First-principles data

Within r²SCAN with spin-orbit coupling, orthorhombic In4Te2S in P2_12_12 (temperature: 300, doping: 19) is found to have an electron inertial (conductivity) effective mass at 300 K for n = 10¹⁹ cm⁻³ of 0.21 m_e, a peak thermoelectric power factor (PF) for electrons at 300 K with a constant relaxation time of 10 fs of 1.9 μW/(cm K²), an n-type PF_max (best axis, 300 K, τ = 10 fs) of 2.2 μW/(cm K²), a conductivity mass of holes (p = 10¹⁹ cm⁻³, T = 300 K) of 0.99 m_e, a (S²σ)_max for hole doping (CRTA, τ = 10 fs, T = 300 K) of 4.5 μW/(cm K²) and a best-axis power factor S²σ at optimal hole doping at 300 K for a relaxation time of 10 fs of 6.8 μW/(cm K²).